Simulation summary

| Crystal | Space group | Theory | Remark | Formation energy per atom [eV per atom] |
|---|---|---|---|---|
| CdMn$_2$Te$_3$ | P$\bar{3}$m1 | SevenNet-l3i5 (machine-learned potential) | - | -0.18 |
| Bi$_2$FeAlO$_6$ | R3 | DFT (r2SCAN) | not the ground state; doubtful: it includes the strain energy of another functional's geometry | -1.90 |